Computed values

Crystal; Symmetry; System; Theory; Result
VCu2; P6/mmm; (11-20) surface, 8.3 Å film; LDA; workfunction 5.25 eV
SiSn (001) surface; Fmmm; 21.9 Å film, hydrogen-capped; r2SCAN; "density of electronic states g(E) within roughly 0.2 eV on either side of the Fermi level 0.033 states/eV per atom; surface energy referenced to the bulk and molecular H2 0.819 J/m2"